Simulation summary

1. amorphous InGaZnO_x (In/Ga/Zn molar ratio 5/1/6), O atom (bonded to 2 In and 1 Zn; to 2 In and 2 Zn without the defect; 2.21 Å from the defect) at an O vacancy holding one H (charge +1; as H on metal; the missing O was bonded to 2 In and 2 Zn; nearest metals Zn at 2.2 Å, In at 2.2 Å, Zn at 2.6 Å, Zn at 2.6 Å and In at 2.7 Å): DFT-r2SCAN (remark: not checked against measurements; a learned potential made the glass; without the cell's charged background, about 0.2 eV higher per unit of positive charge; with the core hole its sign may differ) initial-state O 1s binding energy relative to the average for oxygen in the defect-free film -0.17 eV, initial-state ΔBE(O 1s) vs. the same atom without the defect -0.21 eV
2. elementary step CH₃C(CH)CHC(CH)CH₃* + * → CH₃C(C)CHC(CH)CH₃* + H* on Ru(101̄5): harmonic transition-state theory on rev-vdW-DF2 (remark: this method missed its lab check on barriers) log10 of the rate constant of the forward reaction in s⁻¹ at 200 °C 11.8, log10 of the rate constant of the forward reaction in s⁻¹ at 300 °C 12.1, log10 of the rate constant of the forward reaction in s⁻¹ at 400 °C 12.3, log10 of the reverse rate constant in s⁻¹ at 300 °C, per site at unit coverages 3.4
3. amorphous Ga2O3, O atom (bonded to 3 Ga; 3.01 Å from the defect) (the higher in shift of 2 such) at an O vacancy holding two H (charge 0; as two H on metals; the missing O was bonded to 3 Ga; nearest metals Ga at 1.8 Å, Ga at 1.8 Å, Ga at 2.5 Å, Ga at 3.1 Å and Ga at 3.5 Å): DFT-r2SCAN (remark: not checked against measurements; a learned potential made the glass; with the core hole its sign may differ) initial-state O 1s binding energy relative to the average for oxygen in the defect-free film 0.85 eV, initial-state ΔBE(O 1s) vs. the same atom without the defect 0.10 eV
4. atomic H adsorbed on Mo(110) precovered with 1.8 CH2CHCH2 per nm², 1.12 nm² cell: rev-vdW-DF2 minimum adsorbate–surface H–Mo distance 1.94 Å
5. isolated slab with 6 metal-atom layers built from bulk ferroelectric Pca21 HfO₂ in the (001) orientation, polar axis c, 1×2 cell, with 2 × (OH⁻ added on the positive face and H⁺ added on the negative face), doped with 1 Ti for Hf per 52 Å² cell, dopants in the outermost cation layer at the polarization's negative face: LDA on r2SCAN+rVV10 geometries (remark: not checked against measurements) solution energy with chemical potentials set by rutile TiO₂ and m-HfO₂ -0.361 eV per Ti
6. wurtzite AlN with substitutional Si (4.17% of cations) and substitutional C (4.17% of anions), stress-free, one quasi-random Al46Si2C2N46 cell, single domain: DFT-PBEsol (remark: not checked against measurements) elastic tensor component C11 379 GPa, elastic tensor component C12 135 GPa, elastic tensor component C13 106 GPa, elastic tensor component C33 354 GPa, elastic tensor component C44 112 GPa
7. adsorbed WF₆ on W(110): rev-vdW-DF2 (remark: this method missed its lab check; an adsorbed state has a lower form, perhaps behind a barrier; some starts fell apart, so it may be short-lived) adsorption energy (negative values indicate binding) -1.14 eV, formation energy relative to W(s), HF(g) and H₂(g) -3.90 eV
8. amorphous-phase HfSiO₄, reaction Hf-O + H2O → Hf-OH + H-O of one molecule with one Hf-O bond, at one 2.01 Å bond picked for a low transition state, with the attacked Hf bonded to 6 O, and the leaving O to 1 Si and 1 Hf at an angle of 103° to the bond: r2SCAN+rVV10 (remark: a learned potential made the glass; other bonds change too) zero-point contribution to the precursor-state energy (referenced to the gas-phase molecule and pristine glass) 0.11 eV